Computed values

At the r2SCAN level, a neutral missing zinc atom (VZn) in monoclinic intermetallic CaAg8Zn4 in C2/m (vs. pure elements, 26 atoms/cell) shows a defect formation energy of 0.89 eV.